First-principles data

At the RPBE//rev-vdW-DF2 level, the reaction CH2CH* → CH2C* + H* on Mo(321) shows an intrinsic activation energy of the surface step, from the adsorbed reactant of 0.40 eV.
At the r2SCAN+rVV10 level, one H2 molecule in hydrogenated amorphous carbon (a-C:H, 36 at.% H, C<sub>96</sub>H<sub>54</sub> cell) (at one cell's bottleneck, in a ring of 21 C atoms, centred 1.46 Å from the nearest atom of the undisturbed glass, closest contact H to H 1.82 Å, at the transition state) (remark: the glass is a bond-switching model) shows an atoms-in-molecules (AIM) net molecular charge of -0.01 e, an intramolecular bond distance of 0.739 Å, a greatest distance moved by any atom of the glass of 0.44 Å and a glass deformation energy E<sub>def</sub> of 0.19 eV.
At the r2SCAN+rVV10 level, AlMe2(OiPr) adsorbed on α-cristobalite SiO2(101) with 4.9 single silanols per nm² (coverage 0.61 per nm², intact) shows a Q<sub>Bader</sub>(adsorbate), net of 0.09 e and a vacuum level shift ΔE<sub>vac</sub> due to adsorption of -0.13 eV.
At the DD-PBE0 on HSE06 geometries level, Sb on Si's site next to interstitial Si in diamond cubic Si (Fd-3m) (charge 0, spin 1/2, about Cs symmetry) shows a N↑ − N↓ summed over all Sb atoms of 0.37 electrons and a N↑ − N↓ summed over all Si atoms of 0.63 electrons.
According to r2SCAN-D4//ωB97X-D3(BJ), the TaF<sub>2</sub>⁺ + F + 2e⁻ channel in electron ionization of gaseous TaF<sub>3</sub> (remark: not checked against measurements) has a thermochemical threshold E<sub>th</sub>(0 K) of 14.50 eV.
At the HISS level, hydrogen interstitial (H_i) in amorphous In-Zn oxide with In:Zn = 1:5 (sample #1 (150 atoms), Fermi level at the CBM, relative to ½H<sub>2</sub>) (remark: a learned potential made the glass; not checked against measurements) shows a defect formation energy at the lowest-energy site, q = +1 of -0.97 eV, a minimum E<sub>form</sub> over sites (q = -1, non-hydride structures omitted at q = -1) of 0.42 eV and a formation energy of a hydroxyl with two nearby trapped electrons at the most stable site in charge state -1 of -0.02 eV.
According to ωB97M-V//ωB97X-D3(BJ), gaseous SiHFClI (name: chlorofluoroiodosilane) has an energy of the relaxed cation relative to the cation at the neutral geometry of -0.38 eV.
At the one-shot HSE06 on r2SCAN+rVV10 orbitals and geometries level, a T-phase (P42/nmc) HfO<sub>2</sub> (100) film with 8 layers of metal ions and vacuum on both sides (Miller indices based on a 3.6 × 3.6 × 5.2 Å unit cell, each surface carrying 1 extra O in peroxide form per 37 Å² cell) (remark: not checked against measurements; it may have no barrier to the lower form; only metastable; the k-mesh can miss a band edge) shows an EA (bulk band edge, mean of both faces) of 1.44 eV.
According to DD-RSH-CAM + a hydrogenic model with r2SCAN's band mass, a boron-on-zinc substitution in ZnInGaO4 (R3m, rhombohedral) (remark: the host's gap may be too wide; this method missed its lab check) has a (0/1+) thermodynamic transition level above the valence band edge of 4.44 eV and a (0/1+) thermodynamic transition level below the conduction band edge of 0.03 eV.
According to r2SCAN+rVV10, an Pt(100) substrate with a pseudomorphic Ni coating (2 ML film) (remark: the program warned about an electronic state) has a surface work function of 4.66 eV, a shortest bond from the contact layer to a substrate Pt atom of 2.61 Å, a net Bader charge per atom of the first layer of 0.21 e, an absolute value of the Hirshfeld-projected spin moment per atom, top layer of 0.91 Bohr magnetons and a first moment of the top layer's d-projected DOS relative to E<sub>F</sub> of -1.55 eV.
At the harmonic transition-state theory on RPBE//rev-vdW-DF2 level, the surface reaction Ta(CH<sub>3</sub>C(CH<sub>2</sub>)CH<sub>3</sub>)I4(ads) → TaI<sub>4</sub>(ads) + CH<sub>3</sub>C(CH<sub>2</sub>)CH<sub>3</sub>(ads) on Al-terminated Al<sub>3</sub>Ta(110) (remark: close to its periodic image, so may depend on the cell's size) shows a 200 °C forward rate constant, log10(k/s⁻¹) of 9.9, a 300 °C forward rate constant, log10(k/s⁻¹) of 10.4, a 400 °C forward rate constant, log10(k/s⁻¹) of 10.8 and a log10 of the backward rate constant in site⁻¹ s⁻¹ at 300 °C and unit coverages of -4.2.
At the r2SCAN+rVV10 level, the reaction BuNH2 → C4H10N* + H* (by N-H scission; BuNH2 = butylamine) on clean W(110) surface (1.13 nm² surface unit cell) shows a Bader charge on the reacting W atom in the transition state of 0.40 e, a Bader charge on the reacting N atom in the transition state of -1.13 e and a Bader charge on the reacting H atom in the transition state of -0.04 e.
At the r2SCAN-D4//ωB97X-D3(BJ) level, the gas-phase ion-pair formation e⁻ + GaMe3(SMe2) → GaMe3⁻ + Me2S⁺ + e⁻ (remark: not checked against measurements) shows a thermochemical threshold E<sub>th</sub>(0 K) of 9.02 eV.
According to DFT (PBEsol), an isolated Co adatom on Cu(111) whose top layer contains In at a fraction of 1/4 (remark: not checked against measurements; the added element's arrangement is assumed) has an activation energy for adatom hopping along the easiest direction of 0.576 eV and an exchange-mechanism migration barrier of the adatom at the surface of 0.856 eV.
According to DFT (r2SCAN), S at the coincidence interface of Cu(111) with bcc Ta(110) (one solute atom per 0.78 nm², matched at 14:10 surface cells, rotated by 10.2°, Ta strained by 3.1% and -2.7%) (remark: this method missed its lab check; an idealized interface, with no sites tried inside the Ta; the conductor would break within itself first) has a Rice-Wang embrittlement energy per solute atom, signed negative for embrittlers and positive for cohesion enhancers, solute ending up on the Ta fracture surface of -2.96 eV and a solute-induced change in work of separation, with the solute on the Ta side after fracture of -0.61 J m⁻².
According to rev-vdW-DF2, As in place of one Rh atom 2.2 Å below the Rh(111) surface has a z(As) − z(top atoms of clean surface) of -2.10 Å, a displacement Δr of As from its nominal lattice site of 0.06 Å, a nearest As–Rh separation of 2.61 Å, a net charge on arsenic (Bader partitioning) of 0.29 e and a max. host atom displacement of 0.01 Å.
At the r2SCAN+rVV10 level, a substrate-free Hf<sub>0.5</sub>Zr<sub>0.5</sub>O<sub>2</sub> film with a thickness of 6 cation layers, cut parallel to the (010) plane of the polar Pca21 crystal (polar axis: c, cation order: alternating Hf/Zr planes, biaxial strain: +1.5%, adsorbates: none) (remark: not checked against measurements; it may have no barrier to the lower form; only metastable) shows a surface energy σ (mean of both faces, relative to the equally strained crystal) of 2.11 J m⁻², an energy relative to the unstrained bulk monoclinic (P21/c) phase of 659.2 meV per cation, a relative energy (vs. this slab's lowest-energy structure found) of 4 meV per cation and a magnitude of the vacuum potential step across the slab of 0.00 eV.
At the rev-vdW-DF2 level, an ordered monolayer of the silanetriol C8H20O3Si (O-H* + R-Si(OH)3 → O-Si(OH)2R* + H2O, R = octyl) on OH-covered (0001) face of α-Al<sub>2</sub>O<sub>3</sub> bearing 15.3 bridging OH groups per square nanometre (molecules packed at 5.11 per nm², 1 to a cell) (remark: this kind of calculation missed its lab check; such changes were mostly too negative; the silanes aren't cross-linked) shows a work function change upon coating (vacuum level shift, no band bending) of 0.98 eV.
According to r2SCAN+rVV10, monoclinic Hf<sub>0.5</sub>Zr<sub>0.5</sub>O<sub>2</sub>, space group P21/c, with Ti substituted on 6.25% of the cation sublattice (σ = 0, single SQS configuration, Hf<sub>15</sub>Zr<sub>15</sub>Ti<sub>2</sub>O<sub>64</sub>) (remark: not checked against measurements) has an energy relative to the polar orthorhombic Pca2_1 phase of -42.2 meV per formula unit.
At the hybrid DFT (HSE06) level, O on N's site in a stack of monoclinic HfO2(010) between TiN(001) electrodes with 3.7 more O per nm² (interface 1, electrode-side interfacial plane, coordination 5 Ti, 9.4×10^13 cm^-2) (remark: one site in one model; not checked against measurements) shows a defect formation energy at the electrode Fermi level, referenced to O<sub>2</sub> and N<sub>2</sub> molecules of -2.23 eV.
At the HSE06 on r2SCAN geometries level, an O atom (bonded to 4 In; 3.70 Å from the defect) at an O vacancy holding two H (charge +2; as one H on metal and a hydroxyl; the missing O was bonded to 4 In; nearest metals In at 2.1 Å, In at 2.2 Å, In at 2.3 Å, In at 2.3 Å and In at 3.4 Å) in amorphous In-Ga-Zn oxide (In:Ga:Zn = 10:1:1) (remark: such values missed their lab check; a learned potential made the glass) shows a NQCC C_Q for ¹⁷O of 2.86 MHz.
At the r2SCAN with a full core hole level, an O atom (neighbours Zn at 2.05 Å (which has 4 O), In at 2.14 Å (5 O), In at 2.17 Å (6 O), In at 2.27 Å (5 O); 2.54 Å from the defect) at an O vacancy (charge 0; the missing O was bonded to 3 In and 1 Zn; nearest metals In at 1.7 Å, In at 2.1 Å, Zn at 2.4 Å, In at 2.7 Å and Zn at 3.1 Å) in non-crystalline In–Ga–Zn oxide with [In]:[Ga]:[Zn] = 4:2:3 (smeared by 1 eV, energy axis anchored to the peak position measured for ZnO) (remark: such values missed their lab check; a learned potential made the glass; it may ionize in a larger cell) shows a X-ray absorption onset E<sub>onset</sub> at the O K edge (0.25 Mb criterion) of 531.33 eV, a centroid energy of the O K-edge absorption spectrum between 528 and 548 eV of 538.30 eV, an E<sub>peak</sub> (O K-edge XAS, peak 1 of 3) of 533.3 eV, a photon energy of O K-edge absorption peak 2 of 3 of 539.0 eV and a hν at O K-edge XAS peak 3 of 3 of 541.9 eV.
According to DFT (r2SCAN), an H atom (neighbours Zn at 1.58 Å (which has 2 O), Ga at 1.85 Å (4 O); nearest O at 2.48 and 2.56 Å) at an O vacancy holding one H (charge 0; as H on metal; the missing O was bonded to 1 Ga and 3 Zn; nearest metals Ga at 1.7 Å, Zn at 2.1 Å, Zn at 2.1 Å, Zn at 2.5 Å and Ga at 3.2 Å) in amorphous Ga-Zn-O with Ga:Zn = 1:5 (remark: not checked against measurements; a learned potential made the glass; this form is never the stable one in HSE06) has a ¹H Fermi contact hyperfine coupling of 43.7 MHz, a ¹H HFCC (smallest-magnitude principal component) of 41.4 MHz, a principal ¹H hyperfine coupling constant of intermediate magnitude of 43.2 MHz and a principal ¹H hyperfine coupling constant of greatest magnitude of 46.4 MHz.
According to DFT (r2SCAN), an In atom (bonded to 5 O; to 6 O without the defect; 2.56 Å from the defect) at an O vacancy (charge 0; the missing O was bonded to 4 In; nearest metals In at 1.9 Å, In at 2.0 Å, In at 2.6 Å, In at 2.6 Å and In at 3.6 Å) in non-crystalline In–Ga–Zn oxide with [In]:[Ga]:[Zn] = 3:1:1 (remark: not checked against measurements; a learned potential made the glass; with the core hole its sign may differ) has an In 1s binding energy shift in the initial-state approximation, relative to the In mean in the pristine film of 0.21 eV and an initial-state In 1s core-level binding energy shift relative to the same atom in the defect-free structure of 0.18 eV.
According to DFT (r2SCAN), CoSi2 (Fm-3m) (fluorite-type structure, in tension along [111], other stresses relaxed) (remark: the structure may change to another form before the highest stress) has a length of the most stretched Si–Si bond at 9.4% tensile strain of 2.866 Å, a length of the most stretched Si–Si bond at 10% tensile strain of 2.882 Å, a length of the most stretched Si–Si bond at 12.5% tensile strain of 2.931 Å, a length of the most stretched Si–Si bond at 15% tensile strain of 2.975 Å, a length of the most stretched Si–Si bond at 17.5% tensile strain of 3.021 Å and a length of the most stretched Si–Si bond at 20% tensile strain of 3.058 Å.
According to RPBE, the coincidence interface of Cu(111) with β-Si3N4(0001) (domain-matched at 9:1 surface unit cells, 0° twist, Si<sub>3</sub>N<sub>4</sub> carrying strains of -0.3% and -0.3%) (remark: not checked against measurements; an idealized interface) has a W<sub>cl</sub> inside Cu (interfacial Cu layer stays attached) of 1.88 J m⁻².
At the r2SCAN+rVV10 level, the reaction SiMe2Cl2 → SiC2H6Cl* + Cl* (SiMe2Cl2 = dichlorodimethylsilane) on amorphous Si<sub>3</sub>N<sub>4</sub>, surface groups: 4.3 NH<sub>2</sub>/nm² + 4.3 NH/nm² (1.16 nm² surface unit cell) (remark: not checked against measurements; its edge-sharing tetrahedra may be unusually reactive; one patch of a glass that a learned potential made; the slab has a lower form) shows a final-state energy with products adsorbed, relative to reactants at infinite separation of -0.83 eV.
At the hybrid DFT (HSE06) level, interstitial O in amorphous In2O3 (at a site where it rests at charge 0 as a peroxide ion, with O bonded to In at 2.20 Å, In at 2.49 Å, In at 2.58 Å, In at 2.65 Å, and O bonded to In at 2.21 Å, In at 2.27 Å, In at 2.31 Å) (remark: a learned potential made the glass; not checked against measurements, and a related check on crystals missed; a single hole may be bound too weakly; one site in one model) shows a U_eff of -0.95 eV.
At the r2SCAN+rVV10//rev-vdW-DF2 level, C<sub>2</sub>H<sub>6</sub>(ads) → 2 CH<sub>3</sub>(ads) on RuAl(100) with Al termination (remark: not checked against measurements) shows an energy of reaction with all species adsorbed separately of -0.14 eV.
At the r2SCAN + Boltzmann transport with a constant mean free path level, NiSc<sub>2</sub> (Fd-3m) (relaxed using the r2SCAN functional) (remark: this method missed its lab check; the bands' parts of the mean Hall coefficient nearly cancel, so unequal scattering could change even its sign) shows a Hall carrier density at 295 K from the absolute value of the average Hall coefficient of 3.64 ×10²² cm⁻³ and a Hall mobility μ<sub>H</sub> at 295 K per nanometer of mean free path of 0.460 cm²/(V s).
According to rev-vdW-DF2, the I2(a) → 2 I(a) step on a TaSi<sub>2</sub>(10-12) slab with Si termination (remark: the saddle is mainly another motion than the bond's breaking) has a TS bond distance of the cleaving I–I bond of 3.04 Å, a magnitude of the imaginary frequency at the transition state in the rigid-slab approximation of 12 cm-1, a net atomic Bader charges summed over the adsorbate in the transition state of -0.41 e and a ZPVE correction to the forward barrier height of 0.00 eV.
At the HSE06 on r2SCAN geometries level, an O atom (bonded to 1 Ga and 2 Zn; 3.71 Å from the defect) at interstitial H (charge -1; as a hydroxyl; nearest metals Ga at 2.3 Å, Zn at 2.4 Å, Zn at 2.5 Å, Ga at 2.6 Å and In at 2.8 Å) in non-crystalline In–Ga–Zn oxide with [In]:[Ga]:[Zn] = 1:1:2 (remark: such values missed their lab check; a learned potential made the glass; metals trap two of the electrons, and in HSE06 such forms are almost never as stable as charge +1; includes a lasting rearrangement of the glass; the sign means little, as η is near 1) shows a NQCC C_Q for ¹⁷O of 4.77 MHz.